amorphous Ga-Zn mixed oxide with a molar Ga-to-Zn ratio of 5:1, O atom (neighbours Ga at 1.81 Å (which has 4 O), Ga at 1.89 Å (5 O), Ga at 1.96 Å (5 O); 2.74 Å from the defect) at an O vacancy holding one H (charge +1; as H on metal; the missing O was bonded to 3 Ga; nearest metals Ga at 1.9 Å, Ga at 2.0 Å, Ga at 2.1 Å, Ga at 3.0 Å and Ga at 3.5 Å) by LAK on r2SCAN geometries (remark: such values missed their lab check; a learned potential made the glass) -> ¹⁷O quadrupole coupling constant (C_Q) 4.05 MHz, quadrupolar asymmetry 0.30